{"compound": "cubic perovskite SrTiO₃", "system": "Sc substitutional on Sr, under the most favourable growth conditions for the dopant, Δμ_Sc = -3.19 eV and Δμ_Sr = -2.83 eV relative to the elemental phases", "method": "r2SCAN with HSE06 band edges", "remark": "not checked against measurements", "formation energy with Fermi level at valence band top (charge +1) [eV]": -2.16, "formation energy with Fermi level in mid gap [eV]": -0.49}
{"compound": "pristine iridium (111) substrate", "system": "C atom (bonded to H, 2 C and Co; C-C 1.50 to 1.51 Å, C-Co 2.02 Å) of intact adsorbed CoCp2, at a coverage of 0.98/nm²", "method": "r2SCAN ΔSCF on r2SCAN+rVV10 geometries", "remark": "its lab check passed, but had no case like this; partly dissociated, with a bond stretched by over 18%; may be in another magnetic state", "core-level C 1s binding energy (from the Fermi level, calibrated to one measured line) [eV]": 283.31}
{"compound": "otherwise clean A-face InP(111) in the 2×2 reconstruction", "system": "reaction AsH3(g) + Cl* → AsH2* + HCl(g) (exchange with a surface group; the molecule's H atom bonds to the surface group's Cl atom, and the rest of the molecule stays on the surface) at a surface In atom, H on an adjacent P, 1.80 nm² surface cell", "method": "r2SCAN+rVV10", "remark": "the saddle may be that of another motion", "zero-point correction to the activation barrier (from the adsorbed state) [eV]": -0.05, "zero-point correction to the transition-state energy (relative to the separated reactants) [eV]": 0.00}
{"compound": "parallel MgCl₂/PtS₂ bilayer (MgCl₂ on top) halfway between AbC AbC and AbC BcA stacking", "system": "stacking order: bottom → top, anions: uppercase, in-plane lattices: strained to match", "method": "LDA", "remark": "not checked against measurements", "energy relative to AbC AbC stacking [meV per unit cell]": 12.33, "interlayer spacing between the facing atomic planes [Å]": 3.084, "electrostatic potential step (vacuum above minus below) [mV]": 178.7}
{"compound": "4H-SiC(0001) with every top-layer Si capped by one H", "system": "reaction Si-H* + InMe3 → Si-InMe2* + CH4 (ligand exchange on a hydrogen-ended surface), periodic cell with a 0.98 nm² cross section", "method": "HSE06-D3(BJ)//r2SCAN+rVV10 with a ωB97M-V cluster correction", "remark": "not checked against measurements; on the hexagonally stacked one of this polytype's two terraces", "activation barrier (from the adsorbed state) [eV]": 2.02, "transition-state energy (relative to the separated reactants) [eV]": 1.46, "reverse barrier (from the adsorbed products) [eV]": 2.64, "overall barrier (largest rise from any state to a later one, desorption included) [eV]": 2.02}
{"compound": "distorted cubic TaN(100) without adsorbates", "system": "C atom (in C6H18N3Sn; bonded to 3 H and N; one of 6 alike) of reacted Sn(NMe2)4 (split into C6H18N3Sn (on Ta) and C2H6N (on Ta)), at a coverage of 0.65/nm²", "method": "PBEsol ΔSCF on r2SCAN+rVV10 geometries", "remark": "its lab check passed, but had no case like this; the thin slab distorts; the surface is metastable, as it has a lower form; the slab is probably too thin, so it may be 0.4 eV off; other products may be lower", "core-level C 1s binding energy (from the Fermi level, calibrated to one measured line) [eV]": 286.04}
{"compound": "gas-phase ligand transfer Ta(N(CH₃)₂)5 + BH₃ -> TaH(N(CH₃)₂)4 + BH₂N(CH₃)₂", "method": "PBE0-D3(BJ)//ωB97X-D3(BJ)", "remark": "not checked against measurements", "reaction enthalpy at 298 K [kJ/mol]": -109.2}
{"compound": "a 4-layer stack of GaS in AbbA BaaB AbbA BaaB stacking", "system": "sites lettered from the bottom, anions in capitals", "method": "rev-vdW-DF2", "remark": "not checked against measurements", "lattice constant (fixed at the lone layer's) [Å]": 3.600, "electrostatic potential step (vacuum above minus below) [mV]": 0.0, "out-of-plane 2D polarization (positive upward) [pC/m]": 0.000}
{"compound": "interstitial Cl in amorphous InGaZnO4 (cooled at 270 K/ps)", "system": "mean over sites", "method": "HISS + transition-state theory with r2SCAN prefactors", "remark": "a learned potential made the glass; not checked against measurements; a lower hop is often missed; one hop doesn't show how mobile it is", "log10 of the lowest-barrier hop's rate per second (charge -1, Cl moves to another place, at 100 °C)": -1.7, "log10 of the lowest-barrier hop's rate per second (charge -1, Cl moves to another place, at 250 °C)": 2.3, "log10 of the lowest-barrier hop's rate per second (charge -1, Cl moves to another place, at 400 °C)": 4.6}
{"compound": "m-HfO₂", "system": "Li interstitial neighboring a C substitutional on O, charge 0, spin 1/2, on the O site with 4 Hf at a mean 2.20 Å, about C1 symmetry, nucleus: C with 1 Li at 2.09 Å and 4 Hf at 2.17 to 2.31 Å, part of the defect and with the most spin", "method": "HSE06", "isotropic ¹³C hyperfine coupling a [MHz]": 30.2, "axial ¹³C hyperfine coupling b (A∥ = a + 2b) [MHz]": 58.4, "net spin on the atom (in its Voronoi cell) [electrons]": 0.696, "net s spin on the atom (in its PAW sphere) [electrons]": 0.016, "net p spin on the atom (in its PAW sphere) [electrons]": 0.333}
{"compound": "initially bare Si(100), with buckled dimers (p(2×2)), then modified (added HBr: 5.1 per nm²)", "system": "recoil ejection of SiH2 from the surface, kick along the outward normal to the group SiH2 as a whole, which has 2 Si-Si bonds to the surface and whose Si lies 2.05 Å below the highest atom, 1.18 nm² cell at 0 K, one trajectory after a recoil of 6.18 eV", "method": "r2SCAN molecular dynamics", "kinetic energy of the SiH2 along the normal (at 8.63 fs) [eV]": 5.21, "kinetic energy of the SiH2 along the normal (at 18.73 fs) [eV]": 3.34, "kinetic energy of the SiH2 along the normal (at 31.42 fs) [eV]": 1.63, "kinetic energy of the SiH2 along the normal (at 48.87 fs) [eV]": 0.73, "kinetic energy of the SiH2 along the normal (at 75.27 fs) [eV]": 0.46, "kinetic energy of the SiH2 along the normal (at 106.07 fs) [eV]": 0.41}
{"compound": "non-crystalline In–Ga–Zn oxide with [In]:[Ga]:[Zn] = 1:1:2", "system": "O atom (neighbours Ga at 1.92 Å (which has 4 O), Ga at 1.99 Å (4 O), In at 2.10 Å (5 O), Zn at 2.32 Å (4 O); 3.8 Å from the defect) at an O vacancy (charge +2; the missing O was bonded to 2 Ga and 1 Zn; nearest metals Zn at 1.9 Å, Ga at 2.2 Å, Zn at 2.5 Å, Zn at 2.6 Å and Ga at 2.9 Å), 1 eV smearing, energy calibration from the experimental ZnO peak position", "method": "r2SCAN with half a core hole", "remark": "not checked against measurements; a learned potential made the glass; includes a lasting rearrangement of the glass", "peak cross-section of the O K-edge absorption (1st of 2 peaks) [Mb]": 1.15, "peak cross-section of the O K-edge absorption (2nd of 2 peaks) [Mb]": 1.20}
{"compound": "initially bare Ru(0001), after adding 15.9 O per nm²", "system": "one impact of a neutral 25 eV Ar atom, incident along the normal, on a line that passes 0.79 Å from O 1.2 Å above the top and 0.77 Å from Ru at the top, slab at 0 K, at the moment of the greatest force on the projectile", "method": "RPBE on r2SCAN geometries", "remark": "not checked against measurements; one trajectory, not a mean", "potential energy (relative to the slab at rest and the projectile far away) [eV]": 18.56}
{"compound": "gallium nitride GaN", "system": "Mn substitutional on Ga neighboring a Be substitutional on Ga, charge -1, spin 2, about Cs symmetry, nucleus: Ga with 4 N at 1.92 to 1.96 Å, 3.23 Å from the atom with the most spin, mean of 2 alike", "method": "HSE06", "remark": "the isotropic part lacks core polarization", "principal ⁶⁹Ga hyperfine value (smallest in size) [MHz]": 7.90, "principal ⁶⁹Ga hyperfine value (middle in size) [MHz]": 8.85, "principal ⁶⁹Ga hyperfine value (largest in size) [MHz]": 10.4}
{"compound": "α-cristobalite SiO₂(101) surface with 4.9 single silanol groups per nm²", "system": "band of the O-H stretch of weakly hydrogen-bonded OH bonded to Hf and Si (one mode per cell) at the reacting site after the step O-HfI3* + NH3 → O-HfI2(NH2)* + HI (earlier: HfI4 binds at O-H and loses I as HI), lateral cell size 1.6 nm²", "method": "PBEsol", "remark": "not checked against measurements; another conformer than in r2SCAN+rVV10; the product may have lower forms; rough, from few k-points", "infrared intensity (per cell, summed over both in-plane directions) [km/mol]": 150}
{"compound": "bare NiSi(010), in the setting Pnma, whose b is the shortest axis", "system": "C atom (bonded to 3 H and C; one of 6 alike) of intact adsorbed SiH2(NHtBu)2, coverage 0.44 per nm²", "method": "r2SCAN on r2SCAN+rVV10 geometries", "remark": "the thin slab distorts; the surface is metastable, as it has a lower form; the hole is probably overscreened in this small cell", "Bader charge of C (with the core hole, counting its charge) [e]": -1.11, "adsorbate's gain of Bader electrons with the core hole (which overstates the charge transfer)": 0.39}
{"compound": "reaction 5 ScCp3(g) + 3 SiCl4(g) + 27/2 H2(g) → Sc5Si3(s) + 15 CpH(g) + 12 HCl(g)", "method": "CCSD(T) with measured sublimation enthalpies and rev-vdW-DF2's formation energy of the solid", "reaction enthalpy at 298 K [eV]": 20.48}
{"compound": "extra H atom at an interstitial site near the amorphous HfO₂/amorphous SiO₂ interface", "system": "site in a-HfO₂ at 1.8 Å from interface no. 1, bound to 1 O in the +1 state and to 2 Hf in the -1 state, Fermi energy at the a-HfO₂ valence band edge, vs. H₂ molecules", "method": "HSE06", "remark": "one site in one model; its depth differs with its charge; not checked against measurements", "formation energy (charge +1) [eV]": -3.19}
{"compound": "(001) surface of monoclinic WO₃, bare at first, after ligand exchange of 1.8 O per nm² at a ratio of 2 Cl per O", "system": "reaction O(surface) + 2 HCl(g) → 2 Cl(surface) + H2O(g), lateral cell area of 1.08 nm²", "method": "HSE06//r2SCAN+rVV10", "remark": "not checked against measurements", "mean reaction energy (from zero up to this coverage) [eV]": -0.12, "mean reaction energy (from 0.9 per nm² up to this coverage) [eV]": -0.35}
{"compound": "intermetallic Cu₃Sn", "space_group": "Pmmn", "system": "D0ₐ-type (b < c < a), shear on the (010) plane in the [001] direction, all other stresses relaxed to zero", "method": "r2SCAN", "true shear stress (at 1.4% shear strain) [GPa]": 0.80, "true shear stress (at 3.5% shear strain) [GPa]": 1.91, "true shear stress (at 7% shear strain) [GPa]": 3.51, "true shear stress (at 8.8% shear strain) [GPa]": 4.16, "true shear stress (at 10.5% shear strain) [GPa]": 4.68, "true shear stress (at 12.2% shear strain) [GPa]": 4.80}
{"compound": "aqueous cleavage of the Si-C bond of Si(OH)F2-CH2SiH3 (a cluster model of SiC or SiCO) by water (helped by NH3)", "system": "associative pathway, 3 additional explicit waters, etchant concentration 1 mol/L", "method": "LC-ωPBE-D3(BJ)/SMD//B3LYP-D4", "remark": "this method missed its lab check; the change with temperature is unreliable", "log10 of the Eyring rate per bond in s⁻¹ (80 °C, 1 mol/L of etchant)": -9.4}
{"compound": "hafnium zirconium oxide HfZrO₄", "space_group": "Pc", "system": "Y substitutional on Zr neighboring a F substitutional on O, polar orthorhombic phase, Hf and Zr in alternate (001) planes, charge +1, spin 1/2, on the O site with 1 Hf and 2 Zr at a mean 2.11 Å, about C1 symmetry, nucleus: Hf with 7 O at 2.04 to 2.22 Å, 2.17 Å from the atom with the most spin", "method": "HSE06", "remark": "a lower, rearranged state exists; the isotropic part lacks core polarization", "principal ¹⁷⁷Hf hyperfine value (smallest in size) [MHz]": -18.9, "principal ¹⁷⁷Hf hyperfine value (middle in size) [MHz]": -20.3, "principal ¹⁷⁷Hf hyperfine value (largest in size) [MHz]": -21.8}
{"compound": "aqueous-phase [Pd(C₃H₂O₄)(OH)(H₂O)]−", "system": "square planar, singlet, ligand bound by 2 carboxyl O; ligand, in any protonation state: malonate", "method": "ωB97M-V/SMD//B3LYP-D4 with 12 explicit outer waters", "total intrinsic atomic orbital charge on the outer waters [e]": -0.27}
{"compound": "pristine (110) facet of Mo", "system": "ordered monolayer of the thiol C11H25NS (R-SH → RS* + ½ H2, R = 11-aminoundecyl), areal density 4.77 nm⁻², 1-molecule supercell", "method": "optB88-vdW on rev-vdW-DF2 geometries", "remark": "not checked against measurements; noisy by about 0.05 eV", "work function of the uncoated surface [eV]": 4.85}